When monoclinic scandium oxide Sc5O6 (C2/m) is calculated with r2SCAN with the coupling to phonons, the electronic heat capacity coefficient γel (r2SCAN functional) is 14.78 mJ/(mol K²).